Compound, Space group, System, Functional, Result
Al2AsP, "P-4m2, No. 115", "(100)-oriented surface, terminated by AlP over AlAs and, on the other side, terminated by AlAs over AlP", r2SCAN, mean surface energy 0.93 J/m²; empty surface states below conduction bottom 0.26 eV; mean tensile surface stress averaged over directions 0.6 N/m
La4AlSi3, "Pmm2, No. 25", "(100)-oriented surface, terminated by La2AlSi over La2Si2 and, on the other side, terminated by La2Si2 over La2AlSi", r2SCAN, mean surface energy 0.93 J/m²; mean tensile surface stress averaged over directions 1.8 N/m
K2SrCu(NO2)6, Fmmm, "(100) surface, ending in N over K2O4 and, on the other side, ending in 2 O over SrCuN4O4", r2SCAN, mean surface energy 0.26 J/m²; mean tensile surface stress averaged over directions 0.8 N/m
Co8Pd, "I4/mmm, No. 139", "(110)-oriented surface, terminated by 3 Co over 3 Co and, on the other side, terminated by Co2Pd over 3 Co", r2SCAN, mean surface energy 2.17 J/m²; mean tensile surface stress averaged over directions 2.0 N/m
CeNiGa6, P4/mmm, "(100) surface, ending in 4 Ga over CeNiGa2 and, on the other side, ending in CeNiGa2 over 4 Ga", r2SCAN, mean surface energy 1.06 J/m²; mean tensile surface stress averaged over directions 2.2 N/m
BaV8O16, "P-1, No. 2", "(011)-oriented surface, terminated by Ba over 2 O and, on the other side, terminated by 2 O over 2 V", r2SCAN, mean surface energy 0.88 J/m²; mean tensile surface stress averaged over directions -0.8 N/m
Fe6Ga5, "C2/m, No. 12", "(11-1)-oriented surface, terminated by a half-occupied layer of Ga over Ga, Fe, Ga, Fe, 2 Ga and Fe and, on the other side, terminated by Fe over a half-occupied layer of Ga and Fe", r2SCAN, mean surface energy 1.74 J/m²; mean tensile surface stress averaged over directions 1.6 N/m
W2MnB2, "P4/mbm, No. 127", "(110)-oriented surface, terminated by W over 2 Mn and, on the other side, terminated by B over W2B2", r2SCAN, mean surface energy 3.57 J/m²; mean tensile surface stress averaged over directions 4.0 N/m
Cs2Al2As2O7, "Imm2, No. 44", "(110)-oriented surface, terminated by a half-occupied layer of CsO2 over As", r2SCAN, mean surface energy 0.91 J/m²; filled surface states above valence top 1.12 eV; mean tensile surface stress averaged over directions 0.2 N/m
TbIr4B4, P42/n, "(110) surface, ending in IrB over IrB and, on the other side, ending in Ir over B", r2SCAN, mean surface energy 2.22 J/m²; mean tensile surface stress averaged over directions 0.9 N/m
Lu2BiO2, "I4/mmm, No. 139", "(101)-oriented surface, terminated by Bi over O and, on the other side, terminated by O over Lu", r2SCAN, mean surface energy 0.99 J/m²; mean tensile surface stress averaged over directions 0.3 N/m
Cu6Zn3As4S12, R3, "(11-20) surface, ending in CuS over CuS and S and, on the other side, ending in S over Cu and ZnS", r2SCAN, mean surface energy 0.45 J/m²; empty surface states below conduction bottom 0.73 eV; mean tensile surface stress averaged over directions 0.3 N/m
Fe15Ge, "Cmmm, No. 65", "(001)-oriented surface, terminated by Fe3Ge over 4 Fe and, on the other side, terminated by 4 Fe over 4 Fe and 4 Fe", r2SCAN, mean surface energy 2.20 J/m²; mean tensile surface stress averaged over directions 1.9 N/m
ScMgPd2Ga2, "P-3m1, No. 164", "(0001)-oriented surface, terminated by Mg over PdGa and, on the other side, terminated by PdGa over Sc", r2SCAN, mean surface energy 1.03 J/m²; mean tensile surface stress averaged over directions 0.5 N/m
NbP2S8, P-4n2, "(101) surface, ending in 2 S over S, S, S, P (out of PS) and S and, on the other side, ending in S (out of PS) over P", r2SCAN, mean surface energy 0.16 J/m²; empty surface states below conduction bottom 1.04 eV; mean tensile surface stress averaged over directions -0.1 N/m
Ba3ZrS5, I4/mcm, "(110) surface, ending in Ba2S2 over BaS2 and, on the other side, ending in BaS2 over Ba2Zr2S4", r2SCAN+rVV10, mean surface energy 0.75 J/m²; filled surface states above valence top 0.35 eV; empty surface states below conduction bottom 0.16 eV; mean tensile surface stress averaged over directions 0.5 N/m
ScAl7N8, "Cm, No. 8", "(001)-oriented surface, terminated by ScAlN2 over Al2N2 and, on the other side, terminated by Al2N over N", r2SCAN, mean surface energy 2.02 J/m²; filled surface states above valence top 0.77 eV; empty surface states below conduction bottom 1.57 eV; mean tensile surface stress averaged over directions -0.4 N/m
Y8Si3AsTe4, R-3m, "(0001) surface, ending in half a plane of Te over 4 Y", r2SCAN+rVV10, mean surface energy 1.18 J/m²; mean tensile surface stress averaged over directions 0.0 N/m
Ag2AlBS4, "I-4, No. 82", "(110)-oriented surface, terminated by S over AgAl and, on the other side, terminated by S over AgB", r2SCAN, mean surface energy 0.44 J/m²; empty surface states below conduction bottom 0.17 eV; mean tensile surface stress averaged over directions 0.7 N/m
Ba3In2Al3, "P6_3/mmc, No. 194", "(10-11)-oriented surface, terminated by BaAl over Ba and, on the other side, terminated by Ba over In", r2SCAN, mean surface energy 0.62 J/m²; mean tensile surface stress averaged over directions 0.1 N/m
SrTiPt2Al, "I-4m2, No. 119", "(101)-oriented surface, terminated by a half-occupied layer of Sr over Ti and, on the other side, terminated by a half-occupied layer of Sr over Al", r2SCAN, mean surface energy 1.37 J/m²; mean tensile surface stress averaged over directions 1.2 N/m
Mg4IrPdSi2, "P-6m2, No. 187", "(10-11)-oriented surface, terminated by MgSi over Pd and, on the other side, terminated by Mg over Mg, MgSi and Ir", r2SCAN, mean surface energy 1.31 J/m²; mean tensile surface stress averaged over directions 1.5 N/m
Y3GaN, "Pm-3m, No. 221", "(111)-oriented surface, terminated by N over Y3Ga and, on the other side, terminated by Y3Ga over N", r2SCAN, mean surface energy 1.55 J/m²; mean tensile surface stress averaged over directions 0.5 N/m
NbCoRuZn, "F-43m, No. 216", "(111)-oriented surface, terminated by Zn over Ru and, on the other side, terminated by Co over Nb", r2SCAN, mean surface energy 2.65 J/m²; mean tensile surface stress averaged over directions -0.4 N/m